Computed values

V2AlN [P63/mmc] by r²SCAN => atomic volume 11.5 Å³ per atom